We ran transition-state theory on rev-vdW-DF2//r²SCAN+rVV10 on the reaction Ru(C5H5)* + H2 → RuH* + CpH on AlN(0001), with NH2 on three in four of the top Al atoms and NH3 on the rest, carrying the product of N-H* + RuCp2 → N-Ru(C5H5)* + CpH (1.00 nm² cell, gas at 10 Pa) (remark: not checked against measurements; a structure isn't fully relaxed; an approximate top, which may be no true saddle; the polar slab has an unscreened field; the reference surface relaxed to a lower form; the saddle covers only part of the step) and found that its Arrhenius activation energy at 250 °C, relative to the adsorbed state is 1.66 eV, its decadic logarithm of the rate coefficient in s⁻¹ for reaction out of the adsorbed state at 250 °C is -5.3, its log10(k_rev/s⁻¹) at 250 °C is 9.2 and its log10 of the gross forward rate per site in s⁻¹ at 250 °C, not corrected for the reverse reaction is -12.8.
When the reaction MoCl5 → MoCl5* (between the inhibitors) at a full inhibitor layer of butanethiol (bound by BuSH → C4H9S* + ½ H2; 5.9 per nm²), less one molecule per cell, on Cu (100), bare (1.01 nm² cell, gas at 10 Pa) is calculated with transition-state theory on r²SCAN+rVV10 (remark: not checked against measurements; from a constrained structure, not a true saddle; the adsorbed precursor is ionized, so this holds only at about one per cell; the inhibitors move aside, over an unknown barrier; the reference layer relaxed to a lower form; the top may be a constrained point on the way into the layer; with estimated vibrations), the Arrhenius activation energy at 400 °C, relative to the adsorbed state is 0.53 eV, the lg(A/s⁻¹) for the forward reaction of the adsorbed reactant, T = 400 °C is 12.2, the decadic logarithm of the rate coefficient in s⁻¹ for reaction out of the adsorbed state at 400 °C is 8.2 and the log10 of the gross forward rate per site in s⁻¹ at 400 °C, not corrected for the reverse reaction is 4.1.
We ran transition-state theory on r²SCAN+rVV10 on the reaction Ru(tmm)(CO)3 → Ru(tmm)(CO)2* + CO* (Ru(tmm)(CO)3 = tricarbonyl(trimethylenemethane)ruthenium) at a full inhibitor layer of CF3C2H4SH (bound by CF3C2H4SH → C3H4SF3* + ½ H2; 5.6 per nm²), less one molecule per cell, on bare TiN(100) (1.78 nm² cell, gas at 10 Pa) (remark: not checked against measurements; a structure isn't fully relaxed; from a constrained structure, not a true saddle; its electronic state is in doubt; with estimated vibrations) and found that its Arrhenius activation energy at 250 °C, relative to the adsorbed state is 2.92 eV, its lg(A/s⁻¹) for the forward reaction of the adsorbed reactant, T = 250 °C is 11.3 and its decadic logarithm of the rate coefficient in s⁻¹ for reaction out of the adsorbed state at 250 °C is -16.8.
We ran transition-state theory on r²SCAN+rVV10 on the reaction Ta(NMe2)5 → Ta(NMe2)4* + NMe2* (Ta(NMe2)5 = pentakis(dimethylamido)tantalum) at a full inhibitor layer of aniline (bound by aniline → C6H6N* + ½ H2; 3.9 per nm²), less one molecule per cell, on bare cubic TaN(100), distorted (1.54 nm² cell, gas at 10 Pa) (remark: not checked against measurements; from a constrained structure, not a true saddle; its electronic state is in doubt; the ideal slab's distortion is peculiar to this cell; with estimated vibrations) and found that its Arrhenius activation energy at 250 °C, relative to the adsorbed state is 2.24 eV, its lg(A/s⁻¹) for the forward reaction of the adsorbed reactant, T = 250 °C is 10.2, its decadic logarithm of the rate coefficient in s⁻¹ for reaction out of the adsorbed state at 250 °C is -11.3 and its log10 of the reaction probability per surface collision at 250 °C is -21.5.
When the reaction N-H* + MoCp2H2 → N-MoH(C5H5)2* + H2 (MoCp2H2 = bis(cyclopentadienyl)dihydridomolybdenum) at a full inhibitor layer of acetic acid (bound by AcOH + NH2* → C2H3O2* + NH3; 4.3 per nm²) on NH2/NH-terminated amorphous Si3N4 (4.3 NH2/nm², 4.3 NH/nm²) (1.16 nm² cell, gas at 10 Pa) is calculated with transition-state theory on r²SCAN+rVV10 (remark: not checked against measurements; a spectator ligand has slipped on or left its metal; an unconfirmed saddle; its edge-sharing tetrahedra may be unusually reactive; one patch of a glass that a learned potential made; the slab has a lower form; with estimated vibrations), the Arrhenius activation energy at 250 °C, relative to the adsorbed state is 3.06 eV, the lg(A/s⁻¹) for the forward reaction of the adsorbed reactant, T = 250 °C is 11.5, the decadic logarithm of the rate coefficient in s⁻¹ for reaction out of the adsorbed state at 250 °C is -18.0, the log10(k_rev/s⁻¹) at 250 °C is 0.4 and the log10 of the reaction probability per surface collision at 250 °C is -28.1.
When the reaction O-H* + Hf(NMe2)4 → O-Hf(NMe2)3* + HNMe2 (Hf(NMe2)4 = tetrakis(dimethylamido)hafnium) at a full inhibitor layer of aniline (bound by aniline → C6H6N* + H*; 1.4 per nm²) on amorphous SiO2 dried to 1.4 free OH per nm², with strained Si atoms exposed (1.45 nm² cell, gas at 10 Pa) is calculated with transition-state theory on optB88-vdW//r²SCAN+rVV10 (remark: not checked against measurements; from a constrained structure, not a true saddle; one patch of a glass that a learned potential made; the slab has a lower form; with estimated vibrations), the Arrhenius activation energy at 250 °C, relative to the adsorbed state is 0.72 eV, the decadic logarithm of the rate coefficient in s⁻¹ for reaction out of the adsorbed state at 250 °C is 6.2, the log10(k_rev/s⁻¹) at 250 °C is 7.8 and the log10 of the reaction probability per surface collision at 250 °C is 0.0.
We ran transition-state theory on optB88-vdW//r²SCAN+rVV10 on the reaction C6H5S* + H2O → PhSH + OH* at a full inhibitor layer of benzenethiol (bound by PhSH → C6H5S* + ½ H2; 2.0 per nm²) on W (110), bare (1.48 nm² cell, gas at 10 Pa) (remark: r2SCAN+rVV10 missed its lab check on layers' densities and losses) and found that its Arrhenius activation energy at 250 °C, relative to the adsorbed state is 0.79 eV, its decadic logarithm of the rate coefficient in s⁻¹ for reaction out of the adsorbed state at 250 °C is 3.7, its log10(k_rev/s⁻¹) at 250 °C is 11.7, its Arrhenius desorption energy E_des of the gaseous product, T = 250 °C is 2.55 eV, its log10 of the first-order rate constant for desorption of the gaseous product in s⁻¹ at 250 °C is -4.7 and its log10 of the reaction probability per surface collision at 250 °C is -25.2.
When the reaction Mo(NMe2)2(NMe2·H)* + H2 → MoH(NMe2)(NMe2·H)* + HNMe2 on amorphous Ta2O5 with 4.7 OH per nm², carrying the product of O-H* + Mo(NMe2)4 → O-Mo(NMe2)3* + HNMe2 (with further changes of bonds) (1.27 nm² cell, gas at 10 Pa) is calculated with transition-state theory on r²SCAN+rVV10 (remark: not checked against measurements; one patch of a glass that a learned potential made; the precursor's own reaction is doubtful; the slab has a lower form), the Arrhenius activation energy at 250 °C, relative to the adsorbed state is 0.97 eV, the lg(A/s⁻¹) for the forward reaction of the adsorbed reactant, T = 250 °C is 11.1, the decadic logarithm of the rate coefficient in s⁻¹ for reaction out of the adsorbed state at 250 °C is 1.8, the log10(k_rev/s⁻¹) at 250 °C is 5.9, the Arrhenius desorption energy E_des of the gaseous product, T = 250 °C is 0.66 eV and the log10 of the frequency factor for desorption of the gaseous product in s⁻¹ at 250 °C is 17.4.
We ran transition-state theory on rev-vdW-DF2//r²SCAN+rVV10 on the reaction O-H* + HfCl4 → O-HfCl3* + HCl at a full inhibitor layer of benzotriazole (bound by benzotriazole + OH* → C6H4N3* + H2O; 4.2 per nm²), less one molecule per cell, on amorphous HfO2 with 6.7 OH/nm² (1.19 nm² cell, gas at 10 Pa) (remark: not checked against measurements; an unconfirmed saddle; one patch of a glass that a learned potential made; with estimated vibrations) and found that its Arrhenius activation energy at 250 °C, relative to the adsorbed state is 1.11 eV, its decadic logarithm of the rate coefficient in s⁻¹ for reaction out of the adsorbed state at 250 °C is 2.4 and its log10 of the reaction probability per surface collision at 250 °C is -8.2.
We ran transition-state theory on rev-vdW-DF2//r²SCAN+rVV10 on the reaction Hf(OtBu)4 → C16H35HfO4* + H* (by C-H scission, on the surface's metal atoms; Hf(OtBu)4 = tetrakis(tert-butoxo)hafnium) on (0001) face of ruthenium with atomic oxygen adsorbed in one of every four hcp hollows (2×2 periodicity) (1.76 nm² cell, gas at 10 Pa) (remark: this method missed its lab check on sticking probabilities; includes a rearrangement of the surface; with estimated vibrations) and found that its Arrhenius activation energy at 250 °C, relative to the adsorbed state is 0.39 eV and its decadic logarithm of the rate coefficient in s⁻¹ for reaction out of the adsorbed state at 250 °C is 8.9.
When the reaction Cl* + SiH3Cl → H* + SiH2Cl2 on Si0.5Ge0.5(100)(2×1) at 1 ML Cl coverage (one Cl on each dimer atom) (1.22 nm² cell, gas at 10 Pa) is calculated with transition-state theory on rev-vdW-DF2//r²SCAN+rVV10 (remark: this method missed its lab check on sticking probabilities; one random arrangement of the alloy), the Arrhenius activation energy at 250 °C, relative to the adsorbed state is 1.31 eV, the decadic logarithm of the rate coefficient in s⁻¹ for reaction out of the adsorbed state at 250 °C is -1.6, the log10(k_rev/s⁻¹) at 250 °C is 1.0 and the log10 of the reaction probability per surface collision at 250 °C is -15.6.
We ran transition-state theory on optB88-vdW//r²SCAN+rVV10 on the reaction O-H* + Hf(MeCp)2Me2 → O-Hf(MeCp)2Me* + CH4 (Hf(MeCp)2Me2 = dimethylbis(methylcyclopentadienyl)hafnium) on amorphous MoO3 with an OH density of 4.1 nm⁻², as a model of native Mo oxide (1.46 nm² cell, gas at 10 Pa) (remark: r2SCAN+rVV10 missed its lab check on sticking probabilities; from a constrained structure, not a true saddle; one patch of a glass that a learned potential made; with estimated vibrations) and found that its Arrhenius activation energy at 250 °C, relative to the adsorbed state is 0.40 eV, its decadic logarithm of the rate coefficient in s⁻¹ for reaction out of the adsorbed state at 250 °C is 8.2 and its log10 of the reaction probability per surface collision at 250 °C is -0.1.
When the reaction Ru(PhEt)(Et-chd) → Ru(PhEt)* + Et-chd (Ru(PhEt)(Et-chd) = (1-ethyl-1,4-cyclohexadiene)(ethylbenzene)ruthenium) on dimerized Si(100)-(2×1) surface saturated with one Cl atom per dimer atom (1.18 nm² cell, gas at 10 Pa) is calculated with transition-state theory on HSE06-D3(BJ)//r²SCAN+rVV10 (remark: r2SCAN+rVV10 missed its lab check on sticking probabilities; a lower path may exist; a spin crossing wasn't calculated; an electron probably moves on adsorption; crowded by its periodic images; its electronic state is in doubt), the Arrhenius activation energy at 250 °C, relative to the adsorbed state is 1.70 eV and the decadic logarithm of the rate coefficient in s⁻¹ for reaction out of the adsorbed state at 250 °C is -2.5.
When the reaction [C6H5N]H* + MoO2(acac)2 → [C6H5N]MoO2(acac)* + Hacac (MoO2(acac)2 = bis(acetylacetonato)dioxomolybdenum) at a full inhibitor layer of aniline (bound by aniline + OH* → C6H6N* + H2O; 4.5 per nm²), less one molecule per cell, on amorphous Al2O3 with 7.2 OH per nm² (1.11 nm² cell, gas at 10 Pa) is calculated with transition-state theory on rev-vdW-DF2//r²SCAN+rVV10 (remark: not checked against measurements; crowded by its periodic images; one patch of a glass that a learned potential made; the slab has a lower form; with estimated vibrations), the Arrhenius activation energy at 250 °C, relative to the adsorbed state is 1.59 eV and the decadic logarithm of the rate coefficient in s⁻¹ for reaction out of the adsorbed state at 250 °C is -5.0.
We ran transition-state theory on rev-vdW-DF2//r²SCAN+rVV10 on the reaction Ta(NtBu)(NMe2)3 → C10H26N4Ta* + H* (by C-H scission; Ta(NtBu)(NMe2)3 = (tert-butylimido)tris(dimethylamido)tantalum) at a full inhibitor layer of butanethiol (bound by BuSH → C4H9S* + ½ H2; 5.9 per nm²), less one molecule per cell, on bare Mo(110) (1.54 nm² cell, gas at 10 Pa) (remark: not checked against measurements; from a constrained structure, not a true saddle; its electronic state is in doubt; with estimated vibrations) and found that its Arrhenius activation energy at 250 °C, relative to the adsorbed state is 3.61 eV and its decadic logarithm of the rate coefficient in s⁻¹ for reaction out of the adsorbed state at 250 °C is -25.1.
We ran transition-state theory on rev-vdW-DF2//r²SCAN+rVV10 on the reaction Ru(acac)3 → Ru(acac)2* + acac* (Ru(acac)3 = tris(acetylacetonato)ruthenium) on bare Co(0001) (1.47 nm² cell, gas at 10 Pa) (remark: this method missed its lab check on sticking probabilities; crowded by its periodic images; from a constrained structure, not a true saddle; the adsorbed molecule has a nearly broken bond; with estimated vibrations) and found that its Arrhenius activation energy at 250 °C, relative to the adsorbed state is 0.43 eV, its decadic logarithm of the rate coefficient in s⁻¹ for reaction out of the adsorbed state at 250 °C is 7.5 and its log10 of the gross forward rate per site in s⁻¹ at 250 °C, not corrected for the reverse reaction is 4.1.
We ran transition-state theory on r²SCAN+rVV10 on the reaction C2H5O* + H2 → EtOH + H* at a full inhibitor layer of ethanol (bound by EtOH + OH* → C2H5O* + H2O; 3.4 per nm²) on amorphous WO3 with 4.1 OH per nm² (a model of tungsten's native oxide) (1.46 nm² cell, gas at 10 Pa) (remark: this method missed its lab check on layers' densities and losses; one patch of a glass that a learned potential made) and found that its Arrhenius activation energy at 250 °C, relative to the adsorbed state is 1.98 eV, its lg(A/s⁻¹) for the forward reaction of the adsorbed reactant, T = 250 °C is 10.3, its decadic logarithm of the rate coefficient in s⁻¹ for reaction out of the adsorbed state at 250 °C is -8.8, its log10(k_rev/s⁻¹) at 250 °C is 6.1 and its log10 of the reaction probability per surface collision at 250 °C is -21.4.